DFT results

Crystal, Symmetry, System, Functional, Remark, Result
Ru2Al3, "I4/mmm, #139", "vacancy-mediated Fe diffusion, on Ru's site, paired with a vacancy of Ru, rich limits set by the pure elements or spontaneous vacancies, ignoring other compounds", RPBE on r²SCAN geometries, the same calculation in r2SCAN missed its lab check; an upper bound; diffusion in real samples may be far faster, diffusion activation energy at the equilibrium vacancy concentration under Ru-rich conditions 5.10 eV; diffusion activation energy at the equilibrium vacancy concentration under Al-rich conditions 3.42 eV
ZrSi2, "Cmcm, #63", "vacancy-mediated Mn diffusion, on Zr's site, paired with a vacancy of Zr, axes c < a < b, rich limits set by the pure elements or spontaneous vacancies, ignoring other compounds", optB86b-vdW on r²SCAN geometries, the same calculation in r2SCAN missed its lab check; diffusion in real samples may be far faster, diffusion activation energy at the equilibrium vacancy concentration under Zr-rich conditions 7.12 eV; diffusion activation energy at the equilibrium vacancy concentration under Si-rich conditions 5.11 eV
Nb4N3, "I4/mmm, #139", "vacancy-mediated Mg diffusion, on Nb's site, paired with a vacancy of Nb, rich limits set by the pure elements or spontaneous vacancies, ignoring other compounds", optB86b-vdW on r²SCAN geometries, the same calculation in r2SCAN missed its lab check; diffusion in real samples may be far faster, diffusion activation energy at the equilibrium vacancy concentration under Nb-rich conditions 5.39 eV; diffusion activation energy at the equilibrium vacancy concentration under N-rich conditions 3.38 eV
MoP, P-6m2, "Zn migration by the vacancy mechanism, on P's site, paired with a vacancy of P, rich limits set by the pure elements or spontaneous vacancies, ignoring other compounds", r²SCAN, this method missed its lab check; diffusion in real samples may be far faster, diffusion activation energy at the equilibrium vacancy concentration under Mo-rich conditions 3.75 eV; diffusion activation energy at the equilibrium vacancy concentration under P-rich conditions 5.17 eV